Computed values

RPBE predicts that O diffusion in bulk bcc Nb (remark: the same calculation in r2SCAN missed its lab check) has an interstitial O hop barrier of 0.93 eV.